Simulation summary

## BiZnO₃ in R3, #146, temp. 300 K
DFT (r2SCAN) results
median free path (heat carriers): 23 nm
median speed (heat carriers): 2.4 km/s
median lifetime (heat carriers): 7.4 ps

## rubidium disulfide (Rb₂S₂) in P6̄2m, #189
r2SCAN+rVV10 results
rms displacement at 298 K (Rb, c): 0.171 Å
rms displacement at 298 K (Rb, perpendicular to c): 0.154 Å
rms displacement at 298 K (S, c): 0.149 Å
rms displacement at 298 K (S, perpendicular to c): 0.161 Å

## Heusler YAu₂In
PBEsol + SOC results
resistivity at 300 K: 26.0 μΩ cm

## Ca₂LaAgSe₄ in P2/m, #10
HSE06 + SOC results
undoped conductivity over relaxation time (900 K): 0.00024 ×10¹⁸ per Ω m s

## BaCaAg2As2 in P-3m1
r2SCAN and r2SCAN+rVV10 results
highest polar longitudinal frequency: 216 cm-1

## CsTiF₄ in P4/nmm, #129
r2SCAN+U results
theoretical band gap: 2.25 eV

## Ca₃Ta₂O₈ in C2/c, #15, free carriers (electrons)
r2SCAN + SOC results
remark: The electrons are so heavy that they may hop rather than move in bands, which the calculation assumes
Seebeck coefficient at 900 K (doping 1e+18 per cm³): -839 μV/K
Seebeck coefficient at 900 K (doping 1e+19 per cm³): -641 μV/K
Seebeck coefficient at 900 K (doping 1e+20 per cm³): -442 μV/K
Seebeck coefficient at 900 K (doping 1e+21 per cm³): -245 μV/K

## MgZrSe3 in P21/m, at 300 K
r2SCAN+rVV10 results
median speed (heat carriers along the worst direction): 1.6 km/s
median lifetime (heat carriers along the worst direction): 21 ps